First-principles data

The nitrogen–hydrogen complex (N(i)–H(i)) in monoclinic HfO2 (charge -1, spin 1/2, about C1 symmetry, nucleus: Hf with 7 O at 2.05 to 2.36 Å and 1 N at 2.32 Å, 2.32 Å from the atom with the most spin) was studied in HSE06 (remark: this charge is never the stable one), where its Voronoi spin population of the atom equals 0.028 electrons, its spin-up minus spin-down s occupation in the atom's PAW sphere equals 0.001 electrons, its l = 1 component of the spin population in the atom's PAW sphere equals 0.003 electrons and its atomic d spin population ρd (PAW sphere) equals 0.023 electrons. Manganese in an interstitial position (Mn(i)) in c-Si (charge +1, spin 2, about C3v symmetry, nucleus: Si with 4 Si at 2.35 to 2.43 Å and 1 Mn at 2.40 Å, 2.4 Å from the atom with the most spin) was studied in PBEsol on HSE06 geometries, where its Voronoi spin population of the atom equals 0.080 electrons.